First-principles data

Crystal	Symmetry	System	Theory	Result
D019 MoCo₃(101̄0) surface	-	top layer 2 Co, then MoCo	DFT (r2SCAN)	outer atoms move out from slab middle (Co) -0.02 Å
orthorhombic SrSn₄Te₅(011) surface	Immm, orthorhombic	top layer half a layer of Te, then Sn, Te, Sn, Te and Sr	r²SCAN+rVV10	outer atoms move out from slab middle (Te) 0.08 Å
monoclinic Cs₆GaSb₃(101̄) surface	P2₁/m, monoclinic	top layer Cs, then Cs and Ga	r²SCAN+rVV10	outer atoms move out from slab middle (Cs) 0.06 Å
orthorhombic Ba₃Ag₄Bi₄(011) surface	Immm, orthorhombic	top layer Ba, then Ag and Bi	r²SCAN+rVV10	outer atoms move out from slab middle (Ba) 0.04 Å
orthorhombic ZrPtSi(100) surface	Pnma, orthorhombic	top layer Zr, then Pt	DFT (r2SCAN)	outer atoms move out from slab middle (Zr) -0.23 Å
hexagonal Sc₈Se(101̄0) surface	P6̄2m, hexagonal	top layer half a layer of Sc₂Se, then Sc	DFT (r2SCAN)	outer atoms move out from slab middle (Sc) -0.09 Å; outer atoms move out from slab middle (Se) -0.24 Å
ErP	Fm-3m	(100) surface, ending in ErP over ErP	DFT (r2SCAN)	outer atoms move out from slab middle (Er) -0.10 Å; outer atoms move out from slab middle (P) 0.05 Å
Ca2MgO3	P-3m1	(21-32) surface, ending in Ca2MgO3 over Ca2MgO3	DFT (r2SCAN)	outer atoms move out from slab middle (Ca) 0.07 Å; outer atoms move out from slab middle (Mg) -0.41 Å
monoclinic Cu₂CdGeSeS₃(010) surface	Cm, monoclinic	top layer CuS, then CdGeSeS	DFT (r2SCAN)	outer atoms move out from slab middle (S) 0.22 Å; outer atoms move out from slab middle (Cu) -0.61 Å
rock-salt PrAs(111) surface	-	top layer half a layer of Pr, then As	r²SCAN+rVV10	outer atoms move out from slab middle (Pr) -0.36 Å
SrVHTeO6	P21/c	(001) surface, ending in H over O (out of TeO), O, O, Te (out of TeO) and VO	DFT (r2SCAN)	outer atoms move out from slab middle (H) 0.18 Å
TaBO4	I41/amd	(101) surface, ending in BO over O	DFT (r2SCAN)	outer atoms move out from slab middle (O) -0.01 Å; outer atoms move out from slab middle (B) -0.36 Å
tetragonal YNi₂P₂(101) surface	I4/mmm, tetragonal	top layer P, then Ni	DFT (r2SCAN)	outer atoms move out from slab middle (P) -0.04 Å
tetragonal LaOs₂Si₂(101) surface	I4/mmm, tetragonal	top layer half a layer of La, then Os	DFT (r2SCAN)	outer atoms move out from slab middle (La) -0.24 Å
Bi3S4	C2/m	(20-1) surface, ending in BiS over S	r²SCAN+rVV10	outer atoms move out from slab middle (Bi) -0.11 Å; outer atoms move out from slab middle (S) 0.07 Å
WSeS	P-3m1	(0001) surface, ending in S over W, S and Se	r²SCAN+rVV10	outer atoms move out from slab middle (S) 0.00 Å
orthorhombic Ho₂ReB₆(100) surface	Pbam, orthorhombic	top layer B, then half a layer of B and Ho	DFT (r2SCAN)	outer atoms move out from slab middle (B) -0.34 Å
SnSe5	C2/m	(100) surface, ending in 2 Se over SnSe	r²SCAN+rVV10	outer atoms move out from slab middle (Se) -0.01 Å
Cs2KFeF6	Fm-3m	(111) surface, ending in half a plane of K over Cs	r²SCAN+U	outer atoms move out from slab middle (K) -0.13 Å
NbRh	Pmma	(001) surface, ending in Rh over Nb	DFT (r2SCAN)	outer atoms move out from slab middle (Rh) -0.08 Å
orthorhombic ScMgNi(001) surface	Cmcm, orthorhombic	top layer ScMgNi, then ScMgNi	DFT (r2SCAN)	outer atoms move out from slab middle (Sc) -0.05 Å; outer atoms move out from slab middle (Mg) 0.07 Å; outer atoms move out from slab middle (Ni) 0.02 Å
Hg2CdTe2Se	Cmc21	(100) surface, ending in HgTe over CdSe	r²SCAN+rVV10	outer atoms move out from slab middle (Hg) -0.61 Å; outer atoms move out from slab middle (Te) 0.23 Å
hexagonal Ta₃SiC₂(0001) surface	P6₃/mmc, hexagonal	top layer half a layer of Si, then Ta	DFT (r2SCAN)	outer atoms move out from slab middle (Si) -0.04 Å
monoclinic ZnGeAsP(010) surface	Cc, monoclinic	top layer ZnGeAsP, then ZnGeAsP	DFT (r2SCAN)	outer atoms move out from slab middle (Zn) -0.37 Å; outer atoms move out from slab middle (As) 0.13 Å; outer atoms move out from slab middle (P) 0.30 Å; outer atoms move out from slab middle (Ge) -0.45 Å